First-principles data

Compound & Symmetry & Case & Method & Remark & Isotropic ¹¹B hyperfine coupling a [MHz] & Axial ¹¹B hyperfine coupling b (A∥ = a + 2b) [MHz] \\
\hline
cubic BN (boron nitride) & F-43m, No. 216 & oxygen replacing nitrogen neighboring sulfur replacing nitrogen (O_{N}–S_{N}), charge +1, spin 1/2, about Cs symmetry, nucleus: B with 3 N at 1.53 to 1.54 Å and 1 S at 1.79 Å, 2.95 Å from the atom with the most spin, mean of 2 alike & r²SCAN on HSE06 geometries & this charge is never the stable one; in a test radical the isotropic part was over 25% off the all-electron value & 8.24 & 1.79 \\